DFT results

Q: What does isotropic Eliashberg theory in r2SCAN give for SrAuSi3 [I4mm]?
A: The superconducting temperature by isotropic Eliashberg theory is 1.3 K.
When SrAuSi3 (I4mm) is measured, the superconducting temperature is 1.6 K (BaNiSn3 type, polycrystal, zero field; sample made under high pressure, electrical resistivity).

Task: estimate the DFT-r2SCAN result for Cd5(BO3)3Cl [Cm].
Answer: density 5.66 g/cm³, energy above competing phases 4 meV/atom and cohesive energy 4.69 eV/atom

Q: What does DFT-r2SCAN give for Zn3In2S6 [P2/m]?
A: The electronic permittivity is 5.59, the lowest optical vibration at Γ is 27 cm⁻¹ and the highest vibration at Γ, with the longitudinal shift is 375 cm⁻¹.

Task: estimate the Boltzmann equation in r2SCAN result for cubic pyrochlore Y₂Ge₂O₇ (temperature: 300, grain: 20).
Answer: mean lattice thermal conductivity at 300 K by the Boltzmann equation in r2SCAN 7.63 W/(m K), lattice thermal conductivity in its worst direction at 300 K by the Boltzmann equation in r2SCAN 7.63 W/(m K), ratio of the best direction's lattice thermal conductivity to the worst's at 300 K by the Boltzmann equation in r2SCAN 1.00, mean width of the phonons, as a share of their frequency, at 300 K by the Boltzmann equation in r2SCAN 2.3 %, share of the lattice thermal conductivity that is tunnelling between modes at 300 K by the Boltzmann equation in r2SCAN 8 % and lattice thermal conductivity in r2SCAN at 300 K in grains of 20 nm 2.9 W/(m K)

Q: What does PBEsol, at 300 K with vibrations give for LaRu4P12 [Im-3]?
A: The volume at 300 K with vibrations by PBEsol is 15.35 Å³ per atom.

Q: What does r2SCAN, harmonic give for hexagonal F2 Sr1 [P6̄2m, No. 189]?
A: The lowest optical phonon at Γ (negative if imaginary) by r2SCAN is 64 cm⁻¹, the highest phonon at Γ without the LO shift by r2SCAN is 392 cm⁻¹, the lowest phonon among the waves that double the cell (negative if imaginary) by r2SCAN is 61 cm⁻¹, the most imaginary phonon (negative, or 0 if there is none) by r2SCAN is 0 cm⁻¹, the top of the phonon spectrum by r2SCAN is 415 cm⁻¹ and the mean phonon frequency by r2SCAN is 213 cm⁻¹.
Measurements on F2 Sr1 (fluorite, Fm-3m) find a highest zone-centre phonon of 383 cm⁻¹ (300 K).

Q: What does DFT-HSE06 give for orthorhombic F3 N1 Rb2 Ti1 [Imm2, No. 44]?
A: The computed least direct gap is 3.86 eV.

Task: estimate the DFT-PBEsol result for tetragonal La1 Si3 Tc1 [I4mm, No. 107].
Answer: rise of pressure for each kelvin at fixed volume and 300 K by PBEsol 2.85 MPa/K

Q: What does r2SCAN+rVV10 give for hexagonal K1 Rb1 Se2 [P6̄2m, No. 189] (gap: HSE06, wavelength: 480, thickness: 500)?
A: The computed Kane energy of the transition across the least direct gap is 0.12 eV.

Q: What does DFT-r2SCAN give for ZrNb7 [R-3m]?
A: The computed band gap is 0.00 eV.

Q: What does DFT-PBEsol give for TaPt [P4/mmm]?
A: The net moment is 0.00 μB/atom.

Task: estimate the r2SCAN, from the optical spectrum result for tetragonal In1 Ru1 Y2 [P4/mmm, No. 123].
Answer: plasma energy of the free electrons 4.39 eV

Task: estimate the DFT-HSE06 result for K2Cr2O7 [Cm].
Answer: computed band gap 3.99 eV

Task: estimate the DFT-r2SCAN result for monoclinic C2 O10 S1 Y2 [C2, No. 5].
Answer: net moment 0.00 μB/atom

Task: estimate the r2SCAN+rVV10 result for monoclinic O5 Pb2 Te1 [C2/c, No. 15].
Answer: energy of formation -1.32 eV/atom

Task: estimate the r2SCAN+rVV10 result for cubic As4 Pd4 Zr3 [P4̄3m, No. 215].
Answer: lowest optical vibration 91 cm⁻¹ and highest vibration at Γ, with the longitudinal shift 241 cm⁻¹

Task: estimate the r2SCAN+rVV10 result for hexagonal Cl1 Na3 S1 [P6₃mc, No. 186].
Answer: largest coupling of a longitudinal thickness vibration 11.6 %, largest longitudinal piezoelectric strain coefficient 20.7 pC/N, largest longitudinal piezoelectric stress coefficient 0.41 C/m², largest longitudinal piezoelectric voltage coefficient 380.9 mV m/N, hydrostatic piezoelectric coefficient 9.0 pC/N and largest piezoelectric shear coefficient 22.5 pC/N

Task: estimate the r2SCAN+rVV10 result for Pd3P2S8 [P-3m1].
Answer: static permittivity 7.3

Q: What does r2SCAN with spin-orbit coupling give for trigonal Bi2 Br2 Ca1 [P3̄m1, No. 164]?
A: The band gap with spin-orbit coupling in r2SCAN is 0.26 eV.

Q: What does r2SCAN+rVV10 give for WReTe2 [Cm]?
A: The volume is 26.3 Å³/atom.

Q: What does DFT-PBEsol give for triclinic Cl10 Hf3 [P1̄, No. 2]?
A: The volume is 32.4 Å³/atom.

Q: What does DFT-r2SCAN give for CeZr2O6 [Pca21]?
A: The energy of formation is -3.69 eV/atom.

Task: estimate the r2SCAN, of the electrons alone, at long wavelengths result for NaLi(BF4)2 [Pmma].
Answer: refractive index 1.321 and birefringence 0.002

Task: estimate the DFT-r2SCAN result for ilmenite-type MgGeO3 [R-3].
Answer: energy of formation -2.34 eV/atom
In the lab, MgGeO3 (phase not stated) shows a formation enthalpy of -1208.3 kJ/mol (298 K).